{"formula": "CsTlTeSe2", "sg": "C2/m", "xc": "HSE06", "remark": "doubtful: it includes the strain energy of another functional's geometry", "E_f [eV atom⁻¹]": -0.56}
{"formula": "MgPdF4", "sg": "Cmmm", "xc": "MS0", "remark": "doubtful: it includes the strain energy of another functional's geometry", "E_f [eV atom⁻¹]": -2.26}
{"formula": "rhombohedral Mo2Ru5", "sg": "R-3m", "xc": "optB88-vdW", "remark": "doubtful: it includes the strain energy of another functional's geometry", "E_f [eV atom⁻¹]": 0.15}
{"formula": "cubic Al12Si", "sg": "Im-3", "xc": "LDA", "remark": "doubtful: it includes the strain energy of another functional's geometry", "E_f [eV atom⁻¹]": 0.10}
{"formula": "orthorhombic RuCo4Si5", "sg": "Cmmm", "xc": "r2SCAN", "remark": "doubtful: it includes the strain energy of another functional's geometry", "E_f [eV atom⁻¹]": -0.37}
{"formula": "cubic CuSbSe", "sg": "P213", "xc": "LDA", "remark": "doubtful: it includes the strain energy of another functional's geometry", "E_f [eV atom⁻¹]": -0.10}
{"formula": "monoclinic In2Ga5Sb7", "sg": "Cm", "xc": "PET-OMat-S (machine-learned potential)", "E_f [eV atom⁻¹]": -0.12}
{"formula": "orthorhombic PtAg2Cu3", "sg": "Pmmm", "xc": "r²SCAN+SOC", "remark": "doubtful: it includes the strain energy of another functional's geometry", "E_f [eV atom⁻¹]": 0.08}
{"formula": "TaSe2", "sg": "C2/m", "xc": "BEEF-vdW", "E_f [eV atom⁻¹]": -0.75}
{"formula": "monoclinic PtNiS4", "sg": "P2/m", "case": "ultrathin sheet, 1 layer thick", "xc": "HSE06+D3(BJ)", "remark": "doubtful: it includes the strain energy of another functional's geometry", "E_f [eV atom⁻¹]": -0.29}
{"formula": "trigonal Nb6Si3S3Te2Se", "sg": "P31m", "xc": "SCAN+rVV10", "remark": "doubtful: it includes the strain energy of another functional's geometry", "E_f [eV atom⁻¹]": -0.61}
{"formula": "triclinic PtTeSe4", "sg": "P-1", "xc": "LDA", "remark": "doubtful: it includes the strain energy of another functional's geometry", "E_f [eV atom⁻¹]": -0.10}
{"formula": "hexagonal Rb2KAs", "sg": "P63/mmc", "xc": "PBEsol", "E_f [eV atom⁻¹]": -0.30}
{"formula": "Zr4NiPd3Bi4", "sg": "Fmm2", "xc": "r²SCAN+D3(BJ)", "E_f [eV atom⁻¹]": -0.46}
{"formula": "tetragonal Ba4Mg3Ag", "sg": "P4/mmm", "xc": "PBEsol", "E_f [eV atom⁻¹]": -0.09}
{"formula": "orthorhombic Sn2ZnO3", "sg": "Pmn21", "case": "ultrathin sheet, 1 layer thick", "xc": "HSE06+D3(BJ)", "remark": "doubtful: it includes the strain energy of another functional's geometry", "E_f [eV atom⁻¹]": -1.12}
{"formula": "rhombohedral LaYPS", "sg": "R3m", "xc": "MACE-MPA-0 (machine-learned potential)", "E_f [eV atom⁻¹]": -1.91}
{"formula": "tetragonal Y3Sc4N7", "sg": "I4mm", "xc": "rVV10", "remark": "doubtful: it includes the strain energy of another functional's geometry", "E_f [eV atom⁻¹]": -1.89}
{"formula": "orthorhombic Ir4Cu3Pd", "sg": "C222", "xc": "PET-OMat-S (machine-learned potential)", "E_f [eV atom⁻¹]": 0.13}
{"formula": "tetragonal Sc4CSeS2", "sg": "I4/mmm", "xc": "r2SCAN", "E_f [eV atom⁻¹]": -1.74}
{"formula": "tetragonal ScHfZrZn3", "sg": "I4/mmm", "xc": "PET-MAD-S 1.6 (machine-learned potential)", "E_f [eV atom⁻¹]": -0.32}
{"formula": "tetragonal Zr4TiMn7V4", "sg": "I4mm", "xc": "PBEsol", "E_f [eV atom⁻¹]": -0.07}
{"formula": "orthorhombic Hf3MnN", "sg": "Cmcm", "xc": "r2SCAN", "E_f [eV atom⁻¹]": -0.77}
{"formula": "monoclinic Fe2Co3PdPt", "sg": "Cm", "xc": "PBEsol", "E_f [eV atom⁻¹]": 0.01}
{"formula": "cubic MoMn2Ga", "sg": "Fm-3m", "xc": "BEEF-vdW", "remark": "doubtful: it includes the strain energy of another functional's geometry", "E_f [eV atom⁻¹]": 0.01}
{"formula": "orthorhombic NbNiB2", "sg": "Pnma", "xc": "HSE06", "remark": "doubtful: it includes the strain energy of another functional's geometry", "E_f [eV atom⁻¹]": -0.69}
{"formula": "HfSc2Pt2Ag3", "sg": "Amm2", "xc": "r²SCAN-L", "E_f [eV atom⁻¹]": -0.64}
{"formula": "FeNi4Zn3", "sg": "P4/mmm", "xc": "MS1", "E_f [eV atom⁻¹]": -0.18}
{"formula": "monoclinic Cu2CdGeSeS3", "sg": "Cm", "xc": "r2SCAN", "E_f [eV atom⁻¹]": -0.50}
{"formula": "monoclinic Na2ZnPH", "sg": "P21/m", "xc": "r²SCAN+rVV10", "E_f [eV atom⁻¹]": -0.42}
{"formula": "hexagonal Ni5Si", "sg": "P-62m", "xc": "r²SCAN+rVV10", "remark": "doubtful: it includes the strain energy of another functional's geometry", "E_f [eV atom⁻¹]": -0.25}
{"formula": "monoclinic SrCa2Cu3O6", "sg": "C2/m", "xc": "PBEsol", "E_f [eV atom⁻¹]": -1.82}